Simulation summary

Rb<sub>2</sub>PoI<sub>6</sub> (I4/m)
functional: SG4
electron band mass: 0.47 mₑ

La<sub>4</sub>SeS<sub>3</sub>F<sub>4</sub> (Fmm2)
functional: vdW-DF2
electron band mass: 0.54 mₑ

Zn<sub>2</sub>Mg<sub>2</sub>CdSTe<sub>4</sub> (Cm)
functional: AM05
electron band mass: 0.13 mₑ

LaAlBr6 (Fm-3m)
functional: AM05
electron band mass: 0.41 mₑ

MoWSr<sub>2</sub>O<sub>8</sub> (I-4)
functional: vdW-DF-cx+U
remark: doubtful
electron band mass: 3.03 mₑ

LaYAg2Te4 (P21)
functional: r²SCAN
electron band mass: 0.68 mₑ

Na2YScS4 (P2/m)
functional: DFT-LDA
remark: doubtful
electron band mass: 0.58 mₑ

CaGeF<sub>6</sub> (Fm-3m)
functional: GLLB-SC
electron band mass: 0.85 mₑ

TlPS2Se2 (P1)
functional: r2SCAN+SOC
remark: doubtful
electron band mass: 0.44 mₑ

LiCsTeBr<sub>6</sub> (P312)
functional: PBEsol+D3
electron band mass: 2.39 mₑ

Pd<sub>3</sub>Rb<sub>2</sub>Se<sub>4</sub> (Fmmm)
functional: r2SCAN+D3(BJ)
electron band mass: 0.69 mₑ

MgCu<sub>2</sub>SiSe<sub>2</sub>Te<sub>2</sub> (C2)
functional: HSE
electron band mass: 0.17 mₑ

K<sub>2</sub>H<sub>2</sub>Te (C2/c)
functional: GGA-PBEsol
remark: doubtful
electron band mass: 0.47 mₑ

LiTiPtIn (F-43m)
functional: GGA-PBEsol
remark: doubtful: two programs disagree under PBEsol
electron band mass: 1.39 mₑ

TlRhNbLi (F-43m)
functional: WC
electron band mass: 0.34 mₑ

Lu4Se5S (Pm)
functional: TPSS
electron band mass: 0.62 mₑ

ordered AlAs<sub>0.5</sub>Sb<sub>0.5</sub> (Pmm2)
functional: GGA-PBEsol
electron band mass: 0.22 mₑ

PbCaBa<sub>2</sub>S<sub>4</sub> (P2/m)
functional: r²SCAN
remark: doubtful
electron band mass: 0.50 mₑ

AlMnAgTe<sub>3</sub> (Cm)
functional: GGA-PBEsol
remark: not the ground state; doubtful: the gap is so narrow that the bands may be inverted
electron band mass: 0.53 mₑ

Sr<sub>2</sub>CaAs<sub>2</sub> (P-3m1)
functional: TASK
electron band mass: 0.44 mₑ

TiHfZn<sub>2</sub>O<sub>6</sub> (R3)
functional: r²SCAN
remark: doubtful
electron band mass: 3.39 mₑ

IrCdRbIBr<sub>3</sub>Cl<sub>2</sub> (P1)
functional: GGA-PBEsol
electron band mass: 1.54 mₑ

CsRb2AuF4 (Imm2)
functional: r2SCAN+D3(BJ)
electron band mass: 0.82 mₑ

InAl4N5 (R-3m)
functional: r2SCAN+rVV10
electron band mass: 0.54 mₑ

BiLaLi<sub>2</sub>S<sub>4</sub> (P2/m)
functional: r²SCAN
remark: doubtful
electron band mass: 0.42 mₑ

Al<sub>4</sub>GaInP<sub>2</sub>Sb<sub>4</sub> (Cm)
functional: GAM
electron band mass: 0.08 mₑ

Sn<sub>3</sub>ZnMg<sub>2</sub>O<sub>6</sub> (Fmm2)
functional: r²SCAN
electron band mass: 0.30 mₑ

CuSiBiS (R3m)
functional: r²SCAN
electron band mass: 0.20 mₑ

Sc2S2Se (Immm)
functional: DFT-LDA
electron band mass: 0.39 mₑ

Sc<sub>2</sub>Te<sub>3</sub> (R-3)
functional: DFT-LDA
remark: doubtful: the gap is so narrow that the bands may be inverted
electron band mass: 0.90 mₑ

SrSiAs<sub>2</sub> (I-42d)
functional: AM05
electron band mass: 0.38 mₑ

VGaO<sub>4</sub> (P2/c)
functional: GGA-PBEsol
electron band mass: 1.48 mₑ